Within vdW-DF, orthorhombic YPb₂VO₆(010) (Amm2, #38) (slab thickness = 6.2 Å) (remark: doubtful: it includes the strain energy of another functional's geometry) is found to have a surface energy of 0.62 J/m².

Within PBEsol, monoclinic Li₃Al₂GaO₆(010) (C2/m, #12) (slab thickness = 12.8 Å) is found to have a surface energy of 2.09 J/m².

trigonal In₂CS(112̄0) (P3m1, #156) (slab thickness = 7.6 Å) was studied in rVV10 (remark: doubtful: it includes the strain energy of another functional's geometry), where its surface energy equals 0.92 J/m².

orthorhombic PtSi₂C₂Sn(010) (Imm2, #44) (slab thickness = 6.5 Å) was studied in CHGNet 0.3.0 (machine-learned potential), where its surface energy equals 1.18 J/m².

orthorhombic MnCoPd₂(110) (Pmmm, #47) (slab thickness = 8.9 Å) was studied in PET-OMat-S (machine-learned potential), where its surface energy equals 1.43 J/m².

Within PBEsol, rhombohedral CdZrN₂(101̄0) (R3̄m, #166) (slab thickness = 5.7 Å) is found to have a surface energy of 1.97 J/m².

tetragonal Pt₂Si(100) (slab thickness = 5.9 Å) was studied in LDA (remark: doubtful: it includes the strain energy of another functional's geometry), where its surface energy equals 1.94 J/m².

rhombohedral Fe₂O₃(101̄1) (R3̄c, #167) (slab thickness = 5.8 Å) was studied in PBEsol, where its surface energy equals 1.69 J/m². When Fe2O3 (haematite, R-3c) is measured, the mean surface energy is 1.357 J/m² (surface free energy in vacuo).

alpha-LiSiNO(100) (slab thickness = 7.9 Å) was studied in PBE, where its surface energy equals 1.51 J/m².

orthorhombic Nb₂AsP(100) (Imm2, #44) (slab thickness = 5.0 Å) was studied in PBE (remark: doubtful: it includes the strain energy of another functional's geometry), where its surface energy equals 2.40 J/m².

Within PET-OMat-S (machine-learned potential), monoclinic Sc₄AlInN₆(010) (C2/m, #12) (slab thickness = 14.1 Å) is found to have a surface energy of 2.43 J/m².

rhombohedral GeTe(112̄0) (slab thickness = 6.2 Å) was studied in PBEsol, where its surface energy equals 0.46 J/m².

rhombohedral TiNiSi₄(112̄0) (R3̄m, #166) (slab thickness = 3.7 Å) was studied in PBE, where its surface energy equals 1.40 J/m².

rhombohedral ZrNbC₂(112̄0) (R3̄m, #166) (slab thickness = 4.9 Å) was studied in PBE, where its surface energy equals 3.25 J/m².

Within PBE, the (11-20) surface of CdZnTe2 (R3m) (6.8 Å film) is found to have a surface energy of 0.22 J/m².

The (110) surface of Si2SnGe (P4/mmm) (5.4 Å film) was studied in PBE (remark: doubtful), where its surface energy equals 0.27 J/m².